Formula	Space group	System	Theory	Remark	Formation enthalpy [eV]
BaTiO3	Pm	neutral O vacancy (next to 2 Ti), 30-atom cell, from the pure elements	MACE-MPA-0 (machine-learned potential)	-	5.12
Pb₈SSe₃Te₄	C2/m	neutral Te vacancy (V_{Te}) (site 1 of 2), 32-atom cell, from the pure elements	r²SCAN	-	2.44
K2MgZnF6	Fm-3m	neutral K vacancy, 30-atom cell, from the pure elements	revPBE+D3	doubtful: it includes the strain energy of another functional's geometry	7.72
rutile GeO2	P42/mnm	neutral O vacancy, 24-atom cell, Ge-rich	PET-OMat-S (machine-learned potential)	-	1.95
Mg₂ZnO₃	Immm	neutral Zn vacancy (V_{Zn}), 30-atom cell, from the pure elements	PW91	doubtful: it includes the strain energy of another functional's geometry	5.36
Hf2SSe2Te	Pm	neutral Se-on-S antisite, 24-atom cell, from the pure elements	PET-OMAD-S (machine-learned potential)	doubtful: it includes the strain energy of another functional's geometry	0.39
Cd₈Se₅Te₃	Cm	neutral Cd vacancy (V_{Cd}) (site 7 of 8), 32-atom cell, from the pure elements	GGA-PBEsol	doubtful	2.81
alpha-NaAlO2	R-3m	neutral Na-on-Al antisite, under +1.2% of biaxial strain in the (0001) plane (on the ordered crystal's own axes), 28-atom cell, from the pure elements	RPBE	doubtful: it includes the strain energy of another functional's geometry	8.13
Ge3Si3N8	R3	neutral N vacancy (next to 2 Ge and 1 Si), 28-atom cell, from the pure elements	SevenNet-0 (machine-learned potential)	-	2.50
In₂Al₂P₃As	Amm2	neutral As on the Al site (As_{Al}) (next to 4 P), 32-atom cell, from the pure elements	r2SCAN+D3(BJ)-ATM	-	2.96
Ti₂SiGe	Pmmm	neutral Si vacancy (V_{Si}), 32-atom cell, from the pure elements	GGA-PBE	doubtful: it includes the strain energy of another functional's geometry	1.62
Zr₂CO	P4/mmm	neutral Zr vacancy (V_{Zr}) (next to 4 C and 2 O), 32-atom cell, from the pure elements	MACE-MPA-0 (machine-learned potential)	-	3.67
TiTaC₂	R3̄m	neutral Ti on the Ta site (Ti_{Ta}), 28-atom cell, from the pure elements	AM05	doubtful: it includes the strain energy of another functional's geometry	-0.45
BeCd₃S₂Se₂	P3m1	neutral S vacancy (V_{S}) (next to 4 Cd), 32-atom cell, from the pure elements	SevenNet-l3i5 (machine-learned potential)	-	2.82
ScZnAlO₄	R3m	neutral Zn self-interstitial (Znᵢ), 28-atom cell, from the pure elements	GGA-PBEsol	-	4.79
A15 Mo3Si	Pm-3n	neutral Si vacancy, 32-atom cell, Si-rich	PET-MAD-S 1.6 (machine-learned potential)	-	4.04
beta′-MoO₃	P2₁/c	neutral H interstitial defect (Hᵢ), 32-atom cell, Mo-rich	DFT-LDA	doubtful: it includes the strain energy of another functional's geometry	-1.40
W₄S₇Se	P3m1	neutral W vacancy (V_{W}) (site 4 of 4), 48-atom cell, from the pure elements	MACE-MPA-0 (machine-learned potential)	doubtful: it includes the strain energy of another functional's geometry	4.41
chalcopyrite ZnGeAs2	I-42d	neutral Zn vacancy, 32-atom cell, from the pure elements	GGA-PBEsol	-	1.93
Cd₂SnS₃	P3̄m1	neutral Cd on the Sn site (Cd_{Sn}), 24-atom cell, from the pure elements	BLYP	doubtful: it includes the strain energy of another functional's geometry	-0.60
Mg2TeS	P-4m2	neutral Mg interstitial, 32-atom cell, from the pure elements	DFT-LDA	doubtful: it includes the strain energy of another functional's geometry	2.06
RuPtGeSi	P2₁	neutral Si vacancy (V_{Si}), 32-atom cell, from the pure elements	GGA-PBE	-	1.12
Pt₄GeSi₃	Pmc2₁	neutral Pt self-interstitial (Ptᵢ), 32-atom cell, from the pure elements	GGA-PBE	-	1.51
Ge₃Si	P4̄m2	neutral Ge vacancy (V_{Ge}) (next to 4 Ge), 32-atom cell, Ge-rich	GGA-PBE	doubtful: it includes the strain energy of another functional's geometry	2.28